Computed values

When Ta$_{12}$O$_{29}$(PO$_4$) in C2, monoclinic is calculated with r²SCAN, the minimum P–O interatomic distance is 1.54 Å and the minimum Ta–O interatomic distance is 1.81 Å. We ran r²SCAN on Ba4Ag2Ga in R-3m and found that its product of resistivity and electron mean free path along the least favourable axis is 34.2 ×10⁻¹⁶ Ω m² and its degree of transport spin polarisation is -20 %. We ran r²SCAN on Ti$_2$CoIr$_2$CuGa$_2$ in P$\bar{4}$m2, tetragonal and found that its computed VBM–CBM gap is 0.00 eV. We ran r²SCAN+U on Na$_3$Ca$_2$PuO$_6$ in C2/m, monoclinic and found that its Pu 6d PDOS per atom integrated over occupied states is 1.7, its normalized first moment of the occupied Pu 6d projected density of states about the VBM is -2.91 eV, its Pu 5f PDOS per atom integrated over occupied states is 4.6, its normalized first moment of the occupied Pu 5f projected density of states about the VBM is -1.48 eV, its O 2p PDOS per atom integrated over occupied states is 5.1 and its normalized first moment of the occupied O 2p projected density of states about the VBM is -1.90 eV. When Y$_4$RuPd$_3$ in P4/mmm, tetragonal is calculated with r²SCAN, the C$_{abs}$/V of a small sphere in water (400–700 nm) is 27 μm²/μm³ and the C$_{abs}$/V of a small sphere in water (700–1350 nm) is 5.6 μm²/μm³. We ran r²SCAN shifted to the HSE06 gap on Cd$_2$Si$_2$AsP$_3$ in C2, monoclinic and found that its RI at 589 nm (vibration direction 8° from a) is 3.47, its index of refraction for b-polarized light (589 nm) is 3.49 and its index of refraction at 589 nm almost perpendicular to the ab-plane is 3.50. When C$_4$H$_7$AsO$_2$S$_2$ in Fdd2, orthorhombic is calculated with r²SCAN+rVV10, the E above hull is 159 meV atom⁻¹, the atomisation energy per atom is 4.21 eV/atom and the density is 2.25 g/cc. We ran r²SCAN on CsAgH2 in I-42d and found that its E above hull is 10 meV atom⁻¹, its atomisation energy per atom is 2.19 eV/atom and its density is 5.15 g/cc. We ran r²SCAN on Ce$_2$Co$_{15}$Ga$_2$ in R$\bar{3}$m, rhombohedral and found that its intraband plasma frequency is 2.79 eV, its √⟨v_F²⟩ is 2.38 ×10⁵ m/s, its ρ$_{0λ}$ product is 20.2 ×10⁻¹⁶ Ω m², its minimum plasma frequency is 2.59 eV, its largest intraband plasma frequency is 3.16 eV and its best-axis ρλ is 19.1 ×10⁻¹⁶ Ω m². When Fr4RbP4 in Cm is calculated with r²SCAN+rVV10, the energy separation to the next valence band of the same spin is 0.53 eV. When Mg3Si4O10(OH)2 (P-1) is measured, the refractive index is 1.59 (talc, at 589 nm, anisotropic crystal) and the size of the birefringence is 0.05 (talc, approximate value). We ran r²SCAN+rVV10 shifted to the HSE06 gap on Mg$_3$Si$_4$O$_{10}$(OH)$_2$ in P$\bar{1}$, triclinic and found that its refractive index in the long-wavelength limit is 1.56, its ion-clamped dielectric constant is 2.44, its refractive index at 589 nm is 1.57, its Δn(λ → ∞) is 0.001, its Δn at 589 nm is 0.000 and its Abbe number (ν$_d$) is 88. When VRh2Pt6 in C2/m is calculated with r²SCAN, the product of resistivity and electron mean free path along the least favourable axis is 10.6 ×10⁻¹⁶ Ω m² and the degree of transport spin polarisation is -8 %.